{"compound": "hexagonal wurtzite Al0.75Sc0.25N with a cation-site Be fraction of 8.33% and an anion-site O fraction of 8.33%", "system": "zero stress, single Al32Sc12Be4N44O4 SQS, monodomain state", "method": "DFT-LDA", "remark": "not checked against measurements", "e33 [C/m2]": 2.68, "e31 [C/m2]": -0.55, "e15 [C/m2]": -0.22, "piezoelectric stress constant e31,f of a clamped thin film [C/m2]": -2.06}
{"compound": "GeH4 + HCOOH → GeH3OCHO + H2 (gas-phase protonolysis)", "method": "PW6B95-D3(BJ)//ωB97X-D3(BJ)", "enthalpy of reaction at 298 K [kJ/mol]": -24.9}